Computed values

Task: estimate the r2SCAN molecular dynamics result for one impact of a neutral 25 eV Br atom on restructured variant of non-crystalline Si₃N₄ carrying both NH and F (incident along the normal, on a line that passes 1.77 Å from H 0.7 Å above the top and 1.30 Å from N at the top, slab at 0 K) (remark: not checked against measurements; a longer run might end differently; one trajectory, not a mean; a learned potential made the glass).
Answer: relaxed depth of the Br that stays (below the host's highest atom, negative above it) -1.6 Å, distance from the Br that stays to the nearest H atom (after relaxing) 2.56 Å and number of the slab's bonds left broken (between the atoms that remain, after relaxing) 0.00